DFT results

| formula | symmetry | system | method | remark | result |
|---|---|---|---|---|---|
| cubic Cu (copper) | Fm-3m | W-H pair (W on Cu's site and interstitial H), 108-site supercell, 1.88 Å apart, sharing 4 host neighbours, H beside 5 Cu | PBEsol on rescaled r2SCAN geometries | not checked against measurements | Eb (positive if bound) 0.120 eV |
| amorphous ternary oxide containing indium and gallium in a mole ratio of 1 to 1 | - | Ga atom (neighbours O at 1.85, 1.89, 1.89 and 2.02 Å; H at 1.76 Å; nearest metal In at 2.91 Å; 1.76 Å from the defect) at interstitial H (charge -1; as H on metal; nearest metals Ga at 1.8 Å, In at 2.0 Å, In at 2.7 Å, In at 3.1 Å and In at 3.4 Å) | HSE06 on r2SCAN geometries | such values missed their lab check; a learned potential made the glass; usually not the lowest form at this charge; includes a lasting rearrangement of the glass | ⁷¹Ga NMR quadrupolar coupling parameter C_Q -19.8 MHz; ηQ 0.29 |
| aqueous cleavage of the As-O bond of As(OH)2-OAs(OH)2 (a cluster model of the native oxide of a III-V compound of As) by OH⁻ | - | 3 further explicit waters, etchant at 1 mol/L, associative path | ωB97M-V/SMD//B3LYP-D4 | this method missed its lab check | ΔE‡_elec(gas) contribution to ΔG‡ (25 °C) 157.6 kJ/mol; implicit solvation contribution to the free energy barrier at 25 °C -104.5 kJ/mol; zero-point component ΔE_ZPE of the Gibbs activation energy at 25 °C 0.2 kJ/mol; thermal enthalpy contribution to ΔG‡ at 25 °C 0.1 kJ/mol; entropic component of the activation free energy (−TΔS, 25 °C) -0.8 kJ/mol |
| pristine α-Al2O3(0001) | - | ordered monolayer of the thiol C10H5F17S (R-SH → RS* + H*, R = 1H,1H,2H,2H-perfluorodecyl, H* on a surface anion) | optB88-vdW on rev-vdW-DF2 geometries | not checked against measurements; a small difference, which magnifies errors | incremental reaction energy per added molecule (2.56 → 3.41 nm⁻², negative if exothermic) -2.0 eV |
| single Cu adatom on W(110) with Sb in a quarter of its top layer | - | - | PBEsol | not checked against measurements; the added element's arrangement is assumed | activation energy for adatom hopping along the easiest direction 0.766 eV; adatom–surface atom exchange barrier, Eex 0.955 eV |
| an O vacancy with added S near the interface of amorphous Al2O3 on bixbyite In2O3(001) | - | 0.1 Å into the amorphous Al2O3 from interface 1 | HISS | one site in one model; a nearby site is lower; a lower state of another sort isn't counted; a lower structure may be missing; not checked against measurements | passivation reaction energy (negative if exothermic) exchanging atoms with orthorhombic S8 (Fermi level at mid-gap of bixbyite In2O3) 1.38 eV; passivation reaction energy (negative if exothermic) from H2S, releasing H2 (Fermi level at mid-gap of bixbyite In2O3) 1.88 eV |
| Ba-alloyed SrTiO3 perovskite with 4 Ba on the Sr sublattice per 8 formula units | - | one quasi-random cell, (001) film at -1% biaxial strain, space group P42mc, pseudocubic axes a ≤ b | r2SCAN+rVV10 | this method missed its lab check; for one orientation of the dopants; the cell is polar, so this may be a frozen ferroelectric's response; r2SCAN+rVV10 missed a lab check of how strain shifts anatase's soft mode; omits the quantum motion that keeps real SrTiO3 non-polar | ω_soft (E ∥ a) 74 1/cm; frequency of the soft mode polarized along b 74 1/cm; soft-mode frequency (E ∥ c) 165 1/cm; relative weight of the soft mode in the phonon part of the permittivity (E ∥ a) 0.96; soft-mode dielectric strength normalised to the sum over all polar phonons (E ∥ b) 0.96; proportion of the ionic dielectric response along c arising from the soft phonon 0.27 |
| gas-phase dissociative ionization e⁻ + InMe2Cl → InMe2 + Cl⁺ + 2 e⁻ | - | - | PBE0-D3(BJ)//ωB97X-D3(BJ) | not checked against measurements | thermochemical threshold Eth(0 K) 17.25 eV |